At the PBEsol level, ordered Ta0.5Nb0.5Pt in C2/m, monoclinic shows a cell volume per atom of 16 Å^3/atom.